BeTe$_4$Zn$_3$ (P-4m2, No. 115), Br dopant on a Te site (Br$_{Te}$) (next to 2 Be and 2 Zn), site fraction 1/16 by DFT-HSE06 -> calculated widest gap near the Fermi level 2.171 eV, calculated gap between filled and empty levels 0.000 eV
Cd$_5$MgS$_4$Te$_2$ (P3m1, No. 156) by M06-SX -> calculated widest gap near the Fermi level 0.783 eV, calculated gap between filled and empty levels 0.783 eV
AuAg8 (I4/mmm), (100) surface, 8.6 Å film by DFT-HSE06 -> calculated band gap 0.00 eV
ordered Cd$_{0.6}$Zn$_{0.4}$Se$_{0.6}$Te$_{0.2}$S$_{0.2}$ (Cm, No. 8) by Stillinger-Weber (force field) -> volume 26.1 Å³ per atom